- 4H-silicon carbide (#186), Cd on the C site (Cd_C), 4H, C(h) site, neutral charge state, 2 unpaired electrons: DFT (PBEsol) (remark: its small supercell probably lowers the symmetry; from a small supercell, whose images affect the defect strongly) nearest-neighbor Cd–Si distance 2.27 Å, k_stretch(Cd–Si) for the nearest Si 13.8 eV/Å², cadmium–silicon separation for the 2nd through 4th closest neighboring silicon atoms 2.30 Å, bond-stretching force constant between cadmium and each of its 2nd to 4th closest silicon atoms 11.5 eV/Å²